Simulation summary

[r2SCAN] Ta2TcN2 [I4/mmm, No. 139]: density = 14.20 g/cm³, cohesive energy = 7.44 eV/atom, states at Fermi level = 0.106 per eV per atom
[r2SCAN] Ti2AuZn [I4/mmm, No. 139]: density = 9.22 g/cm³, energy above competing phases = 12 meV/atom, cohesive energy = 3.94 eV/atom, states at Fermi level = 0.58 per eV per atom
[PBEsol] HoAu2Si2 [I4/mmm, No. 139]: density = 11.44 g/cm³, states at Fermi level = 0.24 per eV per atom
[r2SCAN] RuOsTe4 [P21/c]: density = 9.97 g/cm³, energy above competing phases = 13 meV/atom, cohesive energy = 4.17 eV/atom
[r²SCAN+rVV10] CaPtGa [Pnma]: density = 8.64 g/cm³, energy above competing phases = -27 meV/atom, cohesive energy = 4.76 eV/atom, states at Fermi level = 0.54 per eV per atom
[r2SCAN] Na6CuPd2O6 [Cmmm, No. 65]: density = 3.31 g/cm³, energy above competing phases = 77 meV/atom, cohesive energy = 3.53 eV/atom
[r2SCAN] Li2IrSb [P4/nmm]: density = 8.71 g/cm³, cohesive energy = 3.60 eV/atom, states at Fermi level = 0.36 per eV per atom
[PBE] NbCrAs [Pnma, No. 62]: density = 8.11 g/cm³, energy above competing phases = 101 meV/atom, cohesive energy = 5.05 eV/atom, states at Fermi level = 0.72 per eV per atom